Simulation summary

We ran r2SCAN+rVV10 on silica (space group P2₁/c) and found that its shear modulus is 34.5 GPa and its Young's modulus is 74.8 GPa. Measurements on SiO2 (amorphous) find a Young's modulus of 70 GPa (293 K). Measurements on SiO2 (amorphous, fused silica) find a shear modulus of 32 GPa.
When Tm₂Zn₁₇ (space group R3̄m) is calculated with r²SCAN, the shear modulus is 62 GPa and the Young's modulus is 153 GPa.
We ran r2SCAN+rVV10 on Rb2HfSe3 (space group C2/c) and found that its shear modulus is 9.8 GPa and its Young's modulus is 25.9 GPa.
We ran r²SCAN on CaTl3 (space group I4/mmm) and found that its shear modulus is 12.9 GPa and its Young's modulus is 34.6 GPa.
When CaAl2ThO6 (space group Pmn21) is calculated with r²SCAN, the shear modulus is 121 GPa and the Young's modulus is 301 GPa.
When Cs₂ZnSnSe₄ (space group I4̄2m) is calculated with r²SCAN, the shear modulus is 12.2 GPa and the Young's modulus is 30.9 GPa.
When Sm₃Ga₅SnO₁₄ (space group P3) is calculated with r²SCAN, the shear modulus is 50 GPa and the Young's modulus is 135 GPa.
We ran r2SCAN+rVV10 on KSbS₂ (space group C2/c) and found that its shear modulus is 9.2 GPa and its Young's modulus is 24.2 GPa.
When zinc blende ZnSe (space group F4̄3m) is calculated with r²SCAN, the shear modulus is 30 GPa and the Young's modulus is 78 GPa. As measured, it has a shear modulus of 29.1 GPa and a Young's modulus of 67 GPa (polycrystal, standard CVD).
When TbHo2BiO3 (space group C2/m) is calculated with r²SCAN, the shear modulus is 50 GPa and the Young's modulus is 130 GPa.
We ran r²SCAN on Dy₅S₆ (space group C2/m) and found that its shear modulus is 51 GPa and its Young's modulus is 126 GPa.
When KN3 (space group Pa-3) is calculated with r2SCAN+rVV10, the shear modulus is 4.7 GPa and the Young's modulus is 13 GPa.
When Cr₃GeC (space group Cmcm) is calculated with r²SCAN, the shear modulus is 94.1 GPa and the Young's modulus is 231 GPa.
We ran r2SCAN+U on Rh2MoO6 (space group P42/mnm) and found that its shear modulus is 101 GPa and its Young's modulus is 269 GPa.
When Cd₂GeS₄ (space group I4̄2m) is calculated with r2SCAN+rVV10, the shear modulus is 13.7 GPa and the Young's modulus is 36.5 GPa.
When ScCoC₂ (space group Amm2) is calculated with r²SCAN, the shear modulus is 103.2 GPa and the Young's modulus is 263 GPa.